DFT results

With r²SCAN+rVV10, we obtain for the etch step (*N)2(*NH)Si(OCH3) + H2O(g) → (*N)2(*NH)Si(OH) + CH3OH(g) (H2O replacing OCH3) on β-phase Si3N4 (0001) surface functionalized with NH2 at 6.0 groups/nm² and NH at 6.0 groups/nm² (1.50 nm² cell) a length of the new Si-O bond in the product of 1.64 Å.